{"compound": "AlCo", "space_group": "Pm-3m, cubic", "system": "Br in an interstitial position (Br_i), under 1 bar each of HBr and H2, if no compound forms", "method": "PBEsol on rescaled r2SCAN geometries", "remark": "not checked against measurements; run without spin, though r2SCAN would give the crystal moments; the small cell strains the interstitial, raising its energy", "log10 of the bromine solubility (atoms per host atom) at 100 °C": -137.2, "log10 of the bromine solubility (atoms per host atom) at 400 °C": -78.3, "log10 of the bromine solubility (atoms per host atom) at 800 °C": -50.9}
{"compound": "Ti2N", "space_group": "P42/mnm", "system": "interstitial Br, under 1 bar each of HBr and H2, if no compound forms", "method": "PBEsol on rescaled r2SCAN geometries", "remark": "not checked against measurements", "log10 of the bromine solubility (atoms per host atom) at 100 °C": -60.3, "log10 of the bromine solubility (atoms per host atom) at 400 °C": -35.7, "log10 of the bromine solubility (atoms per host atom) at 800 °C": -24.2}